tetragonal silicon disulfide, gallium incorporated on the silicon sublattice | r2SCAN, against HSE06's band edges | defect's acceptor level, above the valence-band top 0.95 eV | defect's deepest level, from the nearer band edge 0.95 eV
(112̄2)-oriented trigonal SbTe₂ surface [P3̄m1] | r2SCAN+rVV10 | work function 4.60 eV
rhombohedral Sn₂₄CuPb₇Te₃₂ [R3m] | r²SCAN | magnetic moment 0.00 μB/atom
(11̄0)-oriented triclinic CuGa₈B₇F₃₂ surface [P1] | r²SCAN (remark: perhaps lowered by a distortion) | surface energy 0.12 J/m2
hexagonal Na₃OI [P6₃/mmc] | r2SCAN+rVV10 | density 3.38 g/cm³ | energy above competing phases 11 meV/atom | cohesive energy 2.97 eV/atom
monoclinic SnZnAg₂SeS₃ [Cm], neutral selenium vacancy | r2SCANh | change of the net moment by a vacancy 0.00 μB
Ti6InBi [Pm-3], (321) surface | r²SCAN | surface energy 1.67 J/m2
Ba4H6O [P42/nmc] | HSE | theoretical band gap 3.67 eV
hexagonal PbAgLa [P6₃mc] | r²SCAN | surface energy of the lowest termination of the easiest face 0.88 J/m² | work function of the lowest termination of the easiest face 3.52 eV
(110)-oriented tetragonal Pd₅Ti₃ surface [P4/mmm] | r²SCAN | adsorption energy of H by r2SCAN -0.76 eV | adsorption energy of S by r2SCAN -2.884 eV | adsorption energy of H less that of S by r2SCAN 2.12 eV
trigonal Ti₆O₂N [P3̄1m] | r²SCAN | formation energy -1.79 eV/atom
PbMg3Ga8Sn4N16 [I-4m2] | r2SCANh | magnetic moment 0.00 μB/atom
(123̄1)-oriented hexagonal Co₁₂Sc₂P₇ surface [P6̄] | r²SCAN (remark: on the CoP2 side of (12−31), next to Co and Sc) | energy of NH3's fragments side by side in r2SCAN -1.49 eV
(301)-oriented orthorhombic CuSbSe surface [Pnma] | r2SCAN+rVV10 | work function 4.78 eV
monoclinic rubidium tantalate | r²SCAN | density 6.27 g/cm³ | energy above competing phases -14 meV/atom | cohesive energy 6.30 eV/atom
triclinic Nb₈Ta₇C₁₆Po [P1̄] | r²SCAN | formation energy -0.41 eV/atom
Ba3MoN4 [Pbca], (021) surface | r²SCAN | ionization potential 2.59 eV
orthorhombic SnZnBaS₄ [Fdd2] | r2SCAN+rVV10 | shear modulus 19 GPa | Young's modulus 49 GPa
orthorhombic In₂BaTe₄ [Cccm], zinc incorporated on the indium sublattice | the study of a defect (r2SCAN+rVV10, along one configuration coordinate) | defect's Huang-Rhys factor 29.1 | room-temperature width of the acceptor's emission band 0.337 eV
tetragonal In₄GeAs₂S [I4̄] | HSE | theoretical band gap 0.46 eV
(001)-oriented tetragonal ordered Hg₀.₇₅Zn₀.₂₅Te surface [I4̄2m] | r²SCAN | surface energy 0.16 J/m2
(311)-oriented cubic PdMgLiSb surface [F4̄3m] | r2SCAN+rVV10 (remark: perhaps lowered by a distortion) | surface energy 0.76 J/m2
Ca2MgP2 [Cmc21], elements: metals | r²SCAN | energy of the cheapest swap of two unlike atoms 1.52 eV
Ag8Mg3Ga4RhF28 [P1] | r²SCAN (remark: the magnetic order is undecided) | magnetic moment 0.02 μB/atom
orthorhombic Mo₃Hf₂Si₄ [Pnma] | r²SCAN | density 9.09 g/cm³ | energy above competing phases -34 meV/atom | cohesive energy 6.05 eV/atom | states at Fermi level 0.48 per eV per atom
L12 trinickel silicide | r²SCAN | shear modulus 119 GPa | Young's modulus 307 GPa [expt.: Young's modulus = 139.3 GPa]
(130)-oriented orthorhombic BeTi₄N₂ surface [Cmcm] | r²SCAN | surface energy 2.09 J/m2
trigonal Zn₂CaN₂ [P3̄m1] | HSE (remark: with a line 94% as strong at 161 cm⁻¹) | strongest Raman line above 50 cm⁻¹ in HSE06 419 cm⁻¹
monoclinic FeY₃Ge₃ [C2/m] | r²SCAN | density 6.08 g/cm³ | energy above competing phases 37 meV/atom | cohesive energy 4.90 eV/atom | states at Fermi level 0.41 per eV per atom
monoclinic Ir₇Cr₃ [P2₁/m] | r²SCAN | formation energy -0.22 eV/atom
orthorhombic scandium monocarbide (ScC) [Pnma] | GGA-PBEsol | shear modulus 104 GPa | Young's modulus 257 GPa
orthorhombic Al₆Mo [Cmcm] | r²SCAN | density 3.69 g/cm³ | energy above competing phases 123 meV/atom | cohesive energy 4.00 eV/atom | states at Fermi level 0.37 per eV per atom